Computed values

orthorhombic Zr2GeSiO8 (Cmmm) | GGA-PBE | density: 5.174 g/cm³ | mean distance to the nearest neighbour: 1.892 Å | lattice constant a: 6.507 Å | lattice constant b: 6.670 Å | lattice constant c: 6.080 Å | mean distance from the Ge site to its 6 nearest neighbours: 1.966 Å